DFT results

alpha-alumina (R$\bar{3}$c), Hf$_{\mathrm{Al}}$–Y$_{\mathrm{Al}}$, charge 0, spin 1/2, about C3 symmetry, nucleus: Al with 6 O at 1.84 to 2.01 Å, 3.53 Å from the atom with the most spin, mean of 3 alike by r2SCAN on HSE06 geometries -> quadrupole coupling constant C$_Q$(²⁷Al) -3.78 MHz, spin density integrated over the atom's Voronoi cell 0.001 electrons
wurtzite AlN (P63mc), Ca on Al's site next to Ge on Al's site, charge +1, spin 1/2, about C1 symmetry, nucleus: Al with 4 N at 1.86 to 1.90 Å, 1.9 Å from the atom with the most spin, the lower in isotropic coupling's size of 2 such by PBEsol on HSE06 geometries -> quadrupole coupling constant C$_Q$(²⁷Al) 5.07 MHz, spin density integrated over the atom's Voronoi cell -0.002 electrons